{"compound": "CsMo3O8", "space_group": "P-3m1, No. 164", "method": "r2SCAN+U", "ab-plane hole mass [m₀]": 1.9}
{"compound": "rhombohedral BiFeO3", "space_group": "R3c, No. 161", "method": "r2SCAN+U", "ab-plane hole mass [m₀]": 1.4, "hole effective mass along c [m₀]": 3.4}
{"compound": "Sr3CaTa2O9", "space_group": "P21/c, No. 14", "method": "DFT-r2SCAN", "effective mass of holes at 7° to the ab-plane normal [m₀]": 8.4, "effective mass of holes in the b direction [m₀]": 15, "mh* (7° from a) [m₀]": 28}
{"compound": "BiGa2AlSe6", "space_group": "C2/c", "method": "r2SCAN+rVV10", "valence-band hole effective mass at an angle of 4° to c [m₀]": 0.67, "effective mass of holes in the b direction [m₀]": 2.3, "hole effective mass at 4° from the normal to the bc plane [m₀]": 5.2}
{"compound": "LiBaMnO3", "space_group": "Cmcm, No. 63", "method": "r2SCAN+U", "hole effective mass along c [m₀]": 3.5, "effective hole mass parallel to a [m₀]": 8.4, "effective mass of holes in the b direction [m₀]": 14}
{"compound": "MgCd2PuO6", "space_group": "R3, No. 146", "method": "DFT-r2SCAN", "ab-plane hole mass [m₀]": 4.6}
{"compound": "Ca2YSbO6", "space_group": "R3", "method": "DFT-r2SCAN", "ab-plane hole mass [m₀]": 5.2, "hole effective mass along c [m₀]": 10}
{"compound": "Rb3CaPb2Br9", "space_group": "P-3m1, No. 164", "method": "r2SCAN+rVV10", "ab-plane hole mass [m₀]": 0.81, "hole effective mass along c [m₀]": 0.50}
{"compound": "K2SrI2Br2", "space_group": "C2/m, No. 12", "method": "r2SCAN+rVV10", "effective mass of holes in the b direction [m₀]": 0.57, "hole effective mass along a direction 4° from [10−1] [m₀]": 4.6, "effective mass of holes at 21° to the ab-plane normal [m₀]": 7.3}
{"compound": "Tl2ThBr4Cl2", "space_group": "C2/m", "method": "r2SCAN+rVV10", "effective mass of holes at 4° to the ab-plane normal [m₀]": 1.4, "effective mass of holes in the b direction [m₀]": 1.5, "mh* (4° from a) [m₀]": 1.6}
{"compound": "C7H12AgBrN2O7S", "space_group": "P-1", "method": "r2SCAN+rVV10", "hole effective mass at 11° from the normal to the bc plane [m₀]": 11, "effective hole mass mh parallel to [01−1] [m₀]": 21, "hole effective mass along a direction 11° from [011] [m₀]": 48}
{"compound": "Ag2GeF8", "space_group": "C2/m, No. 12", "method": "r2SCAN+rVV10", "effective mass of holes in the b direction [m₀]": 1.7, "hole effective mass along c [m₀]": 2.3}
{"compound": "Na2PtH8", "space_group": "C2/m, No. 12", "method": "DFT-r2SCAN", "effective mass of holes in the b direction [m₀]": 0.88, "hole effective mass along a direction 8° from [10−1] [m₀]": 1.1, "hole effective mass along a direction 26° from [101] [m₀]": 6.5}
{"compound": "Ra3Cu2H8", "space_group": "R-3m, No. 166", "method": "DFT-r2SCAN", "ab-plane hole mass [m₀]": 4.9, "hole effective mass along c [m₀]": 0.50}
{"compound": "Cs4AsBr", "space_group": "C2/c", "method": "r2SCAN+rVV10", "valence-band hole effective mass at an angle of 10° to c [m₀]": 4.3, "hole effective mass at 10° from the normal to the bc plane [m₀]": 7.0, "effective mass of holes in the b direction [m₀]": 9.5}
{"compound": "norsethite BaMg(CO3)2", "space_group": "R-3c, No. 167", "method": "DFT-r2SCAN", "ab-plane hole mass [m₀]": 2.1, "hole effective mass along c [m₀]": 6.5}